Calculated properties

BrCl2K3 [P-3m1] was studied in PBEsol+D3, where its energy of formation equals -2.22 eV/atom.

TiPtAl2 intermetallic [P21/m] was studied in BEEF-vdW (remark: doubtful: it includes the strain energy of another functional's geometry), where its energy of formation equals -0.65 eV/atom.